| compound | symmetry | method | result |
|---|---|---|---|
| FeCo2PtN | P4/mmm, tetragonal | r²SCAN | abs(m_spin) on Fe (SOC) 2.80 μ_B; abs(m_spin) on Co (SOC) 1.60 μ_B; abs(m_spin) on Pt (SOC) 0.38 μ_B; net spin moment with SOC 6.56 μB per formula unit |
| K3Ba2UTe6 | C2/m, monoclinic | r2SCAN+rVV10 | abs(m_spin) on U (SOC) 1.52 μ_B |
| Rb4LiPa3Te8 | R-3m, rhombohedral | r2SCAN+rVV10 | abs(m_spin) on Pa (SOC) 1.12 μ_B; net spin moment with SOC 3.75 μB per formula unit |
| CsPtUTe3 | Cmcm, orthorhombic | r2SCAN+rVV10 | abs(m_spin) on U (SOC) 1.90 μ_B |
| Tl3Cr2USe6 | C2/m, monoclinic | r2SCAN+rVV10 | abs(m_spin) on Cr (SOC) 3.21 μ_B; abs(m_spin) on U (SOC) 2.00 μ_B; net spin moment with SOC 8.85 μB per formula unit |
| KNa2GdI6 | C2, monoclinic | r2SCAN+rVV10 | abs(m_spin) on Gd (SOC) 6.98 μ_B; net spin moment with SOC 6.98 μB per formula unit |
| Ti4BBi2 | I4/mcm | r²SCAN | abs(m_spin) on Ti (SOC) 0.46 μ_B |
| BiNiO(AsO4) | P-1 | r2SCAN+U | abs(m_spin) on Ni (SOC) 1.71 μ_B |
| K2HgUCl6 | R3 | r2SCAN+U | abs(m_spin) on U (SOC) 1.75 μ_B; net spin moment with SOC 1.89 μB per formula unit |
| Li3Pu3SnS8 | R-3m, rhombohedral | r²SCAN | abs(m_spin) on Pu (SOC) 4.50 μ_B; net spin moment with SOC 14.45 μB per formula unit |
| ZnAuF6 | P2_1/c, monoclinic | r²SCAN | abs(m_spin) on Au (SOC) 0.40 μ_B |
| Rb3Bi3NpS8 | R-3m, rhombohedral | r2SCAN+rVV10 | abs(m_spin) on Np (SOC) 2.79 μ_B |
| MgPtSbO6 | P-31c | r²SCAN | abs(m_spin) on Pt (SOC) 0.16 μ_B; net spin moment with SOC 0.68 μB per formula unit |
| Sc6FeTe2 | P-62m | r²SCAN | abs(m_spin) on Fe (SOC) 2.38 μ_B; net spin moment with SOC 2.04 μB per formula unit |
| RaCrS3 | P6_3/mmc, hexagonal | r²SCAN | abs(m_spin) on Cr (SOC) 2.24 μ_B |
| BaCuCmSe3 | Cmcm, orthorhombic | r2SCAN+rVV10 | abs(ms) on Cm (SOC) 6.53 μ_B |